First-principles data

Calculations on Cu2Ca4O7 in P21/c with r2SCAN+U yield a magnetization M of 0.00 μ_B/atom.

With r2SCAN meta-GGA, we obtain for InGd3N in Pm-3m a magnetization M of 4.38 μ_B/atom.

With r2SCAN meta-GGA, we obtain for CoPrBN in P4/nmm (remark: 4f moments left out) a magnetization M of 0.00 μ_B/atom.

With r2SCAN meta-GGA, we obtain for CdAg2GeTe4 in I-42m a volume per atom of 32.3 Å^3/atom.

With r2SCANh, we obtain for ZrCa2O4 in P4122 a calculated direct band gap of 5.60 eV, a calculated E_gap with SO coupling of 5.60 eV, a calculated density of 3.78 g/cm^3 and a decomposition energy (negative if stable) of 36 meV per atom.

Calculations on 9R Li in R-3m with Meep, on r2SCAN yield a wire-grid polarisation extinction ratio for 365 nm light of 3.7 dB and a wire-grid transmission for the passed polarisation at 365 nm of 53 %.

With HSE06+D3, we obtain for Cs2Te in Pnma a volume per atom of 45.9 Å^3/atom.

Calculations on Gd3AsS2 in P-3m1 with HSE06 hybrid DFT yield a calculated energy band gap of 0.00 eV.

Calculations on NiFe5 in Cmmm with r2SCAN meta-GGA yield a volume per atom of 11.6 Å^3/atom.

Calculations on SnRh2Mg in Fm-3m with r2SCAN, with independent particles yield an extinction coefficient k of the film at 248 nm of 1.95 and a n (film, λ = 248 nm) of 2.01.

Calculations on InMg3N in Pm-3m with r2SCAN meta-GGA yield a r2SCAN electron-phonon resistivity at 300 K in the lowest-resistivity direction, including any SOC correction of 11.94 μΩ·cm.

With r2SCAN+rVV10, we obtain for Mn7Zr6 in C2/m a calculated density of 6.76 g/cm^3, a decomposition energy (negative if stable) of 37 meV per atom, a cohesive energy of 4.73 eV/atom and a density of states at the Fermi level of 0.84 per eV per atom.